First-principles data

Q: What does HSE06 on r²SCAN geometries give for an In atom (bonded to 5 O; 3.74 Å from the defect) at an O vacancy (charge 0; the missing O was bonded to 2 Ga and 1 Zn; nearest metals Ga at 1.6 Å, Ga at 1.7 Å, Zn at 2.6 Å, Ga at 3.3 Å and Zn at 3.5 Å) in low-density amorphous InGaZnO₄ (5.24 g/cm³) (remark: such values missed their lab check, which had only other elements; a learned potential made the glass)?
A: The quadrupole coupling C_Q of ¹¹⁵In is -360 MHz.